DFT results

Task: estimate the rev-vdW-DF2 result for Ta4FeIr3 in I4/mmm (on the lattice of Hf4FeIr3).
Answer: density of electronic states g(E) within roughly 0.2 eV on either side of the Fermi level 0.978 states/eV per atom, near-E_F spin polarization 2.89 % and maximum local spin moment 1.944 μ_B

Task: estimate the r²SCAN result for TaPt2Al3 in P4/mmm.
Answer: density of electronic states g(E) within roughly 0.2 eV on either side of the Fermi level 0.366 states/eV per atom

Task: estimate the GGA-PBEsol result for AgPd5Cd2 in I4/mmm.
Answer: density of electronic states g(E) within roughly 0.2 eV on either side of the Fermi level 0.633 states/eV per atom

Task: estimate the r²SCAN result for CuAl in Cmcm.
Answer: density of electronic states g(E) within roughly 0.2 eV on either side of the Fermi level 0.249 states/eV per atom and Fermi-surface average of v_F 10.75 10⁵ m/s

Task: estimate the HSE result for Hg2ZnTe3 in I4/mmm.
Answer: density of electronic states g(E) within roughly 0.2 eV on either side of the Fermi level 0.373 states/eV per atom

Task: estimate the GGA-PBEsol result for MnCoSi in P-62m.
Answer: density of electronic states g(E) within roughly 0.2 eV on either side of the Fermi level 0.750 states/eV per atom, near-E_F spin polarization -15.06 % and maximum local spin moment 2.719 μ_B
When MnCoSi (TiNiSi type, Pnma) is measured, the ordered moment is 3 μB (for Mn, approximate).

Task: estimate the MN12-SX result for Ba3BiO in Pm-3m ((111) in-plane biaxial strain of +2%, no out-of-plane cell relaxation).
Answer: density of electronic states g(E) within roughly 0.2 eV on either side of the Fermi level 0.554 states/eV per atom

Task: estimate the GGA-PBEsol result for CoNi4Al5 in P3m1 (at p = 4 GPa).
Answer: density of electronic states g(E) within roughly 0.2 eV on either side of the Fermi level 0.681 states/eV per atom, near-E_F spin polarization -21.44 % and maximum local spin moment 1.058 μ_B